When γ-Si3N4 in Fd-3m (compare: structure) is calculated with LDA against the same structure relaxed again, the LDA energy above the lower-energy polymorph in the trial report is 69 meV atom⁻¹.

We ran LDA against the same structure on ThNi2 in P6/mmm (compare: structure) and found that its LDA energy above the lower-energy polymorph in the trial report is 43 meV atom⁻¹.